First-principles data

AlAsO4 (space group Cmmm)
functional: r²SCAN+D3(BJ)
remark: doubtful: it includes the strain energy of another functional's geometry
energy relative to the I-4 structure: -68.76 meV/atom

AlPS4 (space group P222)
functional: MS-PBEl
remark: doubtful: it includes the strain energy of another functional's geometry
energy relative to the I-4 structure: -34.07 meV/atom